At the r2SCAN+rVV10 level, a (101)-oriented tetragonal TlInCl$_{2}$ surface [P4mm, No. 99] shows a surface formation energy of 0.29 J/m2.

At the r²SCAN level, the (101) surface of Cu4SiP11 [P-4] shows a surface formation energy of 0.82 J/m2.

According to r2SCAN+rVV10, a (101)-oriented tetragonal ordered Ga$_{0.5}$Al$_{0.5}$Sb surface [I-42d, No. 122] has a surface formation energy of 0.85 J/m2.

According to r²SCAN, a (10-12)-oriented trigonal SrIr$_{2}$O$_{6}$ surface [P-31m, No. 162] (remark: may be polar) has a surface formation energy of 0.95 J/m2.

According to r²SCAN, the (001) surface of CaZr2O4 [Cmcm] has a surface formation energy of 1.07 J/m2.

At the r²SCAN level, the (31-4) surface of MnAl2O5 [C2/c] shows a surface formation energy of 1.55 J/m2.

According to r²SCAN, a (31-1)-oriented monoclinic NiSn surface [C2/m, No. 12] (spin-paired calculation) has a surface formation energy of 1.15 J/m2.

According to r²SCAN, the (031) surface of TiTa2Fe2CoAs3 [Imm2] (no spin) (remark: may be polar) has a surface formation energy of 2.20 J/m2.

According to r2SCAN+rVV10, a (110)-oriented β-PbF$_{2}$ surface has a surface formation energy of 0.42 J/m2.

According to r2SCAN+rVV10, a (11-23)-oriented rhombohedral MgAlSbSe surface [R3m, No. 160] (remark: may be polar) has a surface formation energy of 0.86 J/m2.

At the r²SCAN level, a (103)-oriented tetragonal Mg$_{11}$Zn$_{4}$CrS$_{16}$ surface [I4/mmm, No. 139] shows a surface formation energy of 0.58 J/m2.

At the r²SCAN level, a (110)-oriented cubic Hf$_{3}$Cu$_{2}$Ag surface [Fd-3m, No. 227] shows a surface formation energy of 1.77 J/m2.